According to DFT-PBEsol, TlKSe₃ (Cmc2₁) has a ΔE_f of -0.51 eV/atom.
At the PET-OMat-S (machine-learned potential) level, VCoNi2Si5 (Imm2) shows a ΔE_f of -0.40 eV/atom.
At the r²SCAN+SOC level, MoAs2 (C2/m) (remark: doubtful: it includes the strain energy of another functional's geometry) shows a ΔE_f of -0.28 eV/atom.
At the r²SCAN+rVV10 level, Ni₃Si₄ (R3̄m) (remark: doubtful: it includes the strain energy of another functional's geometry) shows a ΔE_f of -0.38 eV/atom.
According to DFT-PBEsol, CaSrSO (I4₁md) has a ΔE_f of -2.41 eV/atom.
At the MACE-MPA-0 (machine-learned potential) level, AgAu3O4 (P-1) shows a ΔE_f of -0.18 eV/atom.
At the r²SCAN+rVV10+SOC level, SnTi₂Hf₂S₁₀ (C2/m) (remark: doubtful: it includes the strain energy of another functional's geometry) shows a ΔE_f of -1.48 eV/atom.
According to PET-OMat-S (machine-learned potential), Cd₃AlPd₁₂ (Im3̄m) has a ΔE_f of -0.33 eV/atom.
According to DFT-PBEsol, Y3ZnAg2 (P-3m1) has a ΔE_f of -0.36 eV/atom.
At the SevenNet-0 (machine-learned potential) level, ZnCa₅O₆ (C2/m) shows a ΔE_f of -2.69 eV/atom.
At the r²SCAN+D3(BJ) level, Pt₂SnSe₆ (P3̄1m) shows a ΔE_f of -0.46 eV/atom.
At the DFT-r2SCAN level, NiCoFe₈ (P3m1) (remark: doubtful: it includes the strain energy of another functional's geometry) shows a ΔE_f of 0.41 eV/atom.
At the DFT-r2SCAN level, Ga₄Zn₄YLa (Cmmm) shows a ΔE_f of -0.51 eV/atom.
According to DFT-PBEsol, Ag₂B₂SSe₃ (P1) has a ΔE_f of -0.12 eV/atom.
According to DFT-HSE06, ZrCr₂S₄ (C2/m) (remark: doubtful: it includes the strain energy of another functional's geometry) has a ΔE_f of -1.20 eV/atom.
At the DFT-PBEsol level, CdMgHg₈Se₈Te₂ (C2) shows a ΔE_f of -0.29 eV/atom.
At the vdW-DF2 level, ruthenium monosulfide (P4/nmm) shows a ΔE_f of -0.41 eV/atom.
According to MACE-MPA-0 (machine-learned potential), ZnRu₂Cr (P4/mmm) has a ΔE_f of 0.01 eV/atom.
According to DFT-r2SCAN, BaFe2Se4 (I4/m) (remark: not the ground state; doubtful) has a ΔE_f of -0.69 eV/atom.
In the lab, In2O3 (R-3c) shows a formation enthalpy of -925.92 kJ/mol (α, 298 K). At the DFT-HSE06 level, rh-indium(III) oxide shows a ΔE_f of -1.65 eV/atom.
According to DFT-HSE06, Rh₆Fe₂B (Fm3̄m) (remark: doubtful: it includes the strain energy of another functional's geometry) has a ΔE_f of -0.37 eV/atom.
At the MACE-MPA-0 (machine-learned potential) level, Pd₂LaSb₂ (P4/nmm) shows a ΔE_f of -0.90 eV/atom.
According to DFT-HSE06, Ag₂Cu₆Rh (Imm2) has a ΔE_f of 0.07 eV/atom.
According to SevenNet-0 (machine-learned potential), Sr2Zn2BiAsF2 (Imma) has a ΔE_f of -1.74 eV/atom.